First-principles data

Calculations on tantalum replacing aluminum (Ta(Al)) in α-Al2O3 [R-3c] (charge-neutral, N↑ − N↓ = 2) with hybrid DFT (HSE06) yield a nearest-neighbor Ta–O distance of 2.01 Å, a distance between Ta and its 2nd closest neighboring O atom of 2.02 Å, a d(Ta–O) for the 3rd nearest O atom of 2.07 Å, a 4th shortest Ta–O interatomic distance of 2.09 Å, a 5th shortest Ta–O interatomic distance of 2.12 Å and a 6th shortest Ta–O interatomic distance of 2.13 Å.